DFT results

Ca$_3$Zn$_3$BiP$_2$H$_3$ [R3] by PBEsol+D3 → orientationally averaged effective hole mass (harmonic average) 0.339 mₑ
ordered Ba$_{0.5}$Sr$_{0.5}$ZrO$_3$ [R3] by LDA (remark: doubtful: it includes the strain energy of another functional's geometry) → ΔE$_{mix}$ vs. R$\bar{3}$ SrZrO$_3$ and R$\bar{3}$ BaZrO$_3$ 0.106 meV per atom
VFeSb [P6$_3$/mmc], under uniaxial strain of +3% in the [1$\bar{1}$00] direction, other dimensions fixed by PBEsol+DMFT → largest lasting magnetic moment of any d shell in the paramagnetic regime 0.715 Bohr magnetons, instantaneous d-shell moment (maximum over sites) 2.050 Bohr magnetons, mass enhancement m*/m 1.760
Li$_5$NBr$_2$ [Immm] by PET-OMat-S (machine-learned potential) → lowest zone-centre optic mode frequency (negative when imaginary) 79.14 cm⁻¹
La$_4$Zr$_4$Bi$_3$Pb [I4mm] by HSE06 → computed band-gap energy 0.0 eV
CaGa2SiN4 [I-42m] by HSE06 → computed band-gap energy 3.1 eV
FrGaO$_2$ [I$\bar{4}$2d] by r²SCAN+D3(BJ)-ATM (remark: without LO-TO splitting) → highest phonon wavenumber at q = 0 (without LO–TO splitting) 828 cm⁻¹
Cu$_3$Au$_2$Sn [C2/m], under biaxial strain of -3% in the (010) plane by PET-OMAD-S (machine-learned potential) (remark: without LO-TO splitting) → highest phonon wavenumber at q = 0 (without LO–TO splitting) 188 cm⁻¹
FeC2N2S2 [P-1] by BEEF-vdW → E$_{form}$ 0.1 eV per atom
CsLiZnO2 [P3m1] by LDA (remark: doubtful: it includes the strain energy of another functional's geometry) → E$_{form}$ -1.6 eV per atom
Pd3Ag [Pm-3m] by LAK → D(E) averaged from about 0.2 eV below to about 0.2 eV above E$_F$ 0.969 states/eV per atom
ordered LuNiGe$_{0.5}$Si$_{0.5}$ [P$\bar{6}$m2] by PET-OMat-S (machine-learned potential) → elastic stiffness c44 66.53 GPa, ν$_H$ 0.275, longitudinal wave velocity of the polycrystalline aggregate 4.379 km/s, v$_t$ (polycrystal) 2.439 km/s, Debye temperature (elastic) 315.1 K
TaSn$_2$ [I4/mcm] by WC → E$_{form}$ 0.0 eV per atom
Nb2TiMo3 [Cmm2] by PBEsol (remark: without LO-TO splitting) → highest phonon wavenumber at q = 0 (without LO–TO splitting) 255 cm⁻¹
Zr$_2$Pd$_3$Si [R$\bar{3}$m] by HSE06 (remark: doubtful: it includes the strain energy of another functional's geometry) → E$_{form}$ -0.7 eV per atom
Ge7STe6 [R-3m] by HSE06 → computed band-gap energy 0.4 eV
CsTcF$_6$ [Fm$\bar{3}$m] by AM05 → atomic volume 29 Å^3/atom
ordered AgAlTe$_{0.5}$Se$_{1.5}$ [C2] by r2SCAN → E$_{form}$ -0.7 eV per atom
ordered In$_{0.5}$Ga$_{1.5}$AsBi [Amm2] by PET-MAD-S 1.6 (machine-learned potential) (remark: metallic, and in good metals electrons carry most of the heat; the lattice part leaves out scattering by electrons, so may be too high) → lowest zone-centre optic mode frequency (negative when imaginary) 36.93 cm⁻¹, lattice thermal conductivity at 300 K, averaged over x, y and z 7.414 W/m·K, lattice thermal conductivity (κ$_{xx}$ + κ$_{yy}$ + κ$_{zz}$)/3 at 300 K with one isotope per element 7.447 W/m·K
ordered In$_{0.5}$Ga$_{0.5}$As$_{0.25}$Sb$_{0.25}$P$_{0.5}$ [Pm], 1 GPa by HSE06 → computed band-gap energy 0.7 eV
Ag$_2$CdSnSe$_2$Te$_2$ [Fmm2] by PBEsol → lowest zone-centre optic mode frequency (negative when imaginary) 24.88 cm⁻¹
Cr$_6$AlSi [P4/mmm] by PBEsol (remark: doubtful) → atomic volume 12 Å^3/atom
Na2GeBrCl3 [Amm2] by HISS → computed band-gap energy 4.3 eV
ZnSiN$_2$ [R3m] by DSH → computed direct band gap 2.277 eV